Compound  Symmetry  Case  Method  Remark  Result
Ni2In-type FeMnGe  P6_3/mmc  uniaxial strain ε = +1% along [1-100]  GGA-PBEsol  -  density of states within about 0.2 eV of the Fermi energy 0.749 states/eV per atom; spin polarization near the Fermi level 1.05 %; maximum site-projected spin moment 2.210 Bohr magnetons; energy relative to the unstrained structure 0.770 meV atom⁻¹; σ_uniaxial (tensile > 0) 2.068 GPa
Au5VAs  P4/mmm  -  PET-OMat-S (machine-learned potential)  not the ground state; without LO-TO splitting  top zone-centre optical mode 161 cm^-1
PdPt2Fe3  Imma  ferromagnetically ordered  BEEF-vdW  -  magnetic moment 1.66 μ_B/atom
CaSr2BN3  P4/mmm  -  GGA-PBEsol  -  average electron effective mass 0.29 m0